r²SCAN gives an atomically thin sheet of SnZrSSe3 a valence band maximum below the vacuum level of 6.22 eV.

LDA gives BeKP (space group P63/mmc, No. 194) a volume of 19.6 Å³/atom.

PBEsol predicts that Ni2Co3Mn3 (space group Immm, No. 71) has a lowest optical phonon frequency at Γ (imaginary shown as negative) of 43.66 1/cm.

HSE06 gives CdMg2ZnS4 (space group P3m1) (P3m1 order with 10% unlike pairs) a calculated energy gap of 2.74 eV.

HSE06 predicts that Zn2CaO3 (space group Immm, No. 71) (at 10 GPa) has a calculated energy gap of 3.14 eV.

HSEsol gives Cd4STe3 (space group R3m) (on the lattice of Hg4STe3) a calculated direct gap E_g,dir of 0.943 eV.

r²SCAN predicts that CdAuAgO2 (space group C2/c, No. 15) has a mean distance between the cadmium site and the 4 closest atoms of 2.228 angstrom.

vdW-DF predicts that In2Cu4Ni5Sb (space group P3m1, No. 156) (remark: doubtful: it includes the strain energy of another functional's geometry) has a ΔE_f of 0.18 eV/atom.

PET-OMAD-S (machine-learned potential) predicts that In3B2As5 (space group Imm2) (+3% biaxial strain in the (100) plane) has a volume of 22.2 Å³/atom.

r2SCAN+D3(BJ) gives GeBr4 (space group C2/c, No. 15) (remark: doubtful) a directionally averaged hole effective mass (harmonic mean) of 3.665 m₀.

PBEsol gives PbZn7S7Se (space group P3m1) a volume of 20.9 Å³/atom.

HSE06 gives KGdSe2 (space group R-3m, No. 166) (on the lattice of GdTlSe2) a net spin moment of 1.75 Bohr magnetons per atom.

EAM (force field) gives Co3Pt2Fe3 (space group P-4m2, No. 115) an incompressibility of 177 GPa.

r2SCAN+D3(BJ) gives AgInP2SeS5 (space group P1) a directionally averaged hole effective mass (harmonic mean) of 0.968 m₀.

LDA gives TlInF6 (space group P-3, No. 147) (remark: doubtful: it includes the strain energy of another functional's geometry) a ΔE_f of -2.32 eV/atom.

MS-PBEl predicts that CuPdLa2 (space group P4/mmm, No. 123) has a ΔE_f of -0.43 eV/atom.